Bi1.733Ga0.267Te3 (R-3m, no. 166), statistically disordered mixed crystal by HSE06 hybrid DFT => theoretical band gap 1.12 eV